Simulation summary

formula & case & method & remark & pseudocubic short-axis length [Å] & intermediate pseudocubic lattice constant [Å] & longest pseudocubic lattice constant [Å] \\
\hline
antipolar HfO₂, orthorhombic, SG 61 (Pbca) & epitaxially strained to the (101) plane of the polar phase at 0% biaxial strain, in its own lowest-energy orientation & r2SCAN+rVV10 & not checked against measurements & 5.019 & 5.044 & 5.214 \\